Simulation summary

Crystal, Symmetry, Case, Method, Remark, Surface formation energy [J/m^2]
tetragonal MgS (magnesium sulfide), "P42/mnm, tetragonal", "(1 0 1) slab, 10.5 Å slab", DFT (PBEsol), -, 0.64
hexagonal ScOsGe, "P-62m, hexagonal", "(10-10) slab, 12.0 Å slab", r2SCAN+SOC, doubtful: it includes the strain energy of another functional's geometry, 2.24
tetragonal Ti4Nb3, "I4/mmm, tetragonal", "(1 1 0) slab, 6.9 Å slab", r2SCAN meta-GGA, -, 2.04
rhombohedral CdHg2Zn2S5, "R3m, rhombohedral", "(11-20) slab, 8.0 Å slab", HSE06 hybrid DFT, -, 0.25
orthorhombic LuSn2, "Cmcm, orthorhombic", "(0 0 1) slab, 8.5 Å slab", DFT (PBEsol), -, 1.01
Ti4In3, P63/m, "(10-10) surface, 13.8 Å film", DFT (PBEsol), -, 1.88
rhombohedral Ti2RhC, "R-3m, rhombohedral", "(11-20) slab, 8.9 Å slab", r2SCAN+SOC, doubtful: it includes the strain energy of another functional's geometry, 2.44
rhombohedral ZnRhF6, "R-3, rhombohedral", "(10-10) slab, 7.2 Å slab", DFT (PBEsol), -, 0.72
triclinic Au3GeSb, "P-1, triclinic", "(1 0 0) slab, 8.5 Å slab", MS-PBEl, doubtful: it includes the strain energy of another functional's geometry, 0.50
tetragonal CaCo2Sn2, "I4/mmm, tetragonal", "(1 0 1) slab, 7.8 Å slab", r2SCAN meta-GGA, -, 1.22
monoclinic MoGe2O6, "C2/c, monoclinic", "(0 0 1) slab, 10.6 Å slab", SevenNet-l3i5 (machine-learned potential), -, 0.90
half-Heusler HfRhAs, -, "(1 1 0) slab, 12.7 Å slab", r2SCAN+SOC, -, 1.85
tetragonal Pb3SnSe3Te, "P4mm, tetragonal", "(1 1 0) slab, 12.6 Å slab", HSE06 hybrid DFT, doubtful: it includes the strain energy of another functional's geometry, 0.13
Ba2SrMg, P4mm, "(110) surface, 6.0 Å film", DFT-LDA, doubtful: it includes the strain energy of another functional's geometry, 0.56
AgCu6, Immm, "(100) surface, 5.3 Å film", DFT-LDA, doubtful: it includes the strain energy of another functional's geometry, 2.29
HfNbCoSi2, C2/m, "(010) surface, 7.6 Å film", MACE-MPA-0 (machine-learned potential), -, 2.28
Pb2CdSnTe4, P4mm, "(110) surface, 6.3 Å film", DFT-LDA, doubtful: it includes the strain energy of another functional's geometry, 0.23
trigonal CsKCd2P2, "P-3m1, trigonal", "(11-20) slab, 6.6 Å slab", r2SCAN meta-GGA, -, 0.51
tetragonal LaZr2Ga2, "I4/mmm, tetragonal", "(1 0 0) slab, 8.5 Å slab", MACE-MPA-0 (machine-learned potential), -, 1.17
PtPd5, P-6m2, "(11-20) surface, 6.8 Å film", r2SCAN+SOC, doubtful: it includes the strain energy of another functional's geometry, 1.78
rhombohedral W2Co3Ni3, "R32, rhombohedral", "(10-10) slab, 7.7 Å slab", MACE-MPA-0 (machine-learned potential), -, 2.67
tetragonal MnFe4Ni5, "P4/m, tetragonal", "(1 1 0) slab, 11.7 Å slab", DFT (PBEsol), -, 2.92
orthorhombic BaNCOI, "Pnma, orthorhombic", "(0 0 1) slab, 5.9 Å slab", MACE-MPA-0 (machine-learned potential), -, 0.17
orthorhombic Mg3Ag3Zn2, "Immm, orthorhombic", "(1 0 0) slab, 6.7 Å slab", PET-OMat-S (machine-learned potential), -, 0.87